With hybrid DFT (HSE06), we obtain for ErPtF₇ [P2₁/c] (remark: 4f levels left out) a computed least direct gap of 4.60 eV, a computed band gap with spin-orbit coupling of 4.41 eV and a computed least direct gap with spin-orbit coupling of 4.41 eV.
With r2SCAN+rVV10, we obtain for KTlRuCl₆ [C2] a distance to the next valence band of its spin of 0.46 eV.
Calculations on ErCu₂Si₂ [I4/mmm] with DFT (r2SCAN) yield a permittivity at 633 nm (ε1) of 0.03 and a permittivity at 633 nm (ε2) of 20.
With r2SCAN+U, we obtain for RbBe₂VF₈ [R-3] an effective density of valence states at 300 K of 2.5e+21 per cm³, a distance to the next valence band of its spin of 0.00 eV and a distance to the valence top of the other spin of 2.34 eV.
When MnMoO4 (α, C2/m) is measured, the density is 4.05 g/cm³ (297 K, pycnometry). With r2SCAN+U, we obtain for MnMoO₄ [Cmcm] an energy above hull of 20 meV/atom and a density of 4.22 g/cm³.
Calculations on CH₆ClN₂NaO₂ [Pmn2₁] with r2SCAN+rVV10 yield an electrons per atom (filled shells, C 2p) of 1.6, a band centre from the valence band top (filled shells, C 2p) of -5.69 eV, an electrons per atom (filled shells, O 2p) of 4.9, a band centre from the valence band top (filled shells, O 2p) of -2.94 eV, an electrons per atom (filled shells, N 2p) of 4.2 and a band centre from the valence band top (filled shells, N 2p) of -4.64 eV.
Calculations on C₁₈H₂₆Lu₂N₂O₂₀ [P-1] with r2SCAN+rVV10 yield an elastic constant (C44) of 7.4 GPa, an elastic constant (C55) of 18.5 GPa, an elastic constant (C66) of 10.1 GPa, an elastic constant (C14) of -4.2 GPa, an elastic constant (C15) of 11.8 GPa and an elastic constant (C16) of 4.0 GPa.
With DFT (r2SCAN), we obtain for Mg4Pd3Sn8 [P-4m2] a computed band gap of 0.00 eV.
Calculations on CrUMoO₆ [P-31c] with r2SCAN+U yield a field gradient Vzz (Cr) of -0.49 ×10²¹ V/m², a field gradient's asymmetry (Cr) of 0.00, a quadrupole coupling size (Cr) of 1.79 MHz, a highest NQR line (Cr) of 0.893 MHz, a field gradient Vzz (Mo) of 0.66 ×10²¹ V/m² and a field gradient's asymmetry (Mo) of 0.00.
Calculations on Rb₂Ag₂PuSe₄ [C2/m] with r2SCAN+rVV10 shifted to the HSE06 gap yield a refractive index at long wavelengths of 2.73, an electronic permittivity of 7.47, a refractive index at 589 nm of 2.45, a birefringence at long wavelengths of 0.571, a birefringence at 589 nm of 0.130 and an onset of direct absorption at 1 per μm of 1.14 eV.
With DFT (r2SCAN), we obtain for ScTiB₃ [Cmcm] a colour CIELAB (L*) of 73, a colour CIELAB (a*) of -1, a colour CIELAB (b*) of 0.00 and a colour CIELAB (C*) of 1.
Calculations on BaSr₂MgO [P4/mmm] with r2SCAN+rVV10 yield a resistivity times mean free path along worst axis of 27.6 ×10⁻¹⁶ Ω m².
Calculations on Cs₂Am(AsO₄)₂ [I4₁/amd] with hybrid DFT (HSE06) yield a computed band gap of 2.01 eV.
Calculations on C₁₂H₃₆GaI₃O₆S₆ [R-3] with r2SCAN+rVV10 yield an energy above hull of 117 meV/atom, a cohesive energy of 3.77 eV/atom, a density of 2.08 g/cm³ and a formation energy with spin-orbit coupling of -0.341 eV/atom.
Calculations on NaAu₂F₇ [C2/c] with r2SCAN shifted to the HSE06 gap yield a refractive index at 589 nm (at 5° from c) of 1.53, a refractive index at 589 nm (along b) of 1.69 and a refractive index at 589 nm (nearly perpendicular to the bc plane) of 1.77.
With DFT (r2SCAN), we obtain for Ba₂ZnSn₃ [Pmm2] a unscreened plasma energy of free electrons of 2.92 eV, a least unscreened plasma energy over polarisations of 2.06 eV, a lowest plasmon of 10.48 eV, a sunlight absorbed by an opaque piece of 54 %, a daylight through a 10 nm film of 28 % and a width of hyperbolic range of 0.00 eV.